Computed values

Calculations on a single Co adatom on Cu(111) with Zr in a quarter of its top layer with transition-state theory on PBEsol with r2SCAN+rVV10's prefactor (remark: not checked against measurements; the adatom is metastable, as it's lower once it enters or rearranges the surface; functionals disagree on its spin; the added element's arrangement is assumed; the prefactor is assumed, and may be tenfold off) yield a rate per path of exchange with a surface atom (25 °C) of 8.7 s⁻¹, a rate per path of exchange with a surface atom (100 °C) of 2000 s⁻¹, a rate per path of exchange with a surface atom (250 °C) of 940000 s⁻¹ and a rate per path of exchange with a surface atom (400 °C) of 2.9e+07 s⁻¹.

With transition-state theory on RPBE, we obtain for a single Cu adatom on Mo(110) with Au in a quarter of its top layer (remark: not checked against measurements; the added element's arrangement is assumed; the prefactor is assumed, and may be tenfold off) a rate per path of exchange with a surface atom (25 °C) of 310000 s⁻¹, a rate per path of exchange with a surface atom (100 °C) of 1.1e+07 s⁻¹, a rate per path of exchange with a surface atom (250 °C) of 7.5e+08 s⁻¹ and a rate per path of exchange with a surface atom (400 °C) of 8.2e+09 s⁻¹.

With transition-state theory on r2SCAN+rVV10, we obtain for a single Ni adatom on Al(111) under 1.5% of biaxial tension (remark: not checked against measurements; the prefactor is assumed, and may be tenfold off; only a scale, as the barrier is under 3 kT) a rate per path of exchange with a surface atom (100 °C) of 2.1e+11 s⁻¹, a rate per path of exchange with a surface atom (250 °C) of 4.6e+11 s⁻¹ and a rate per path of exchange with a surface atom (400 °C) of 7.2e+11 s⁻¹.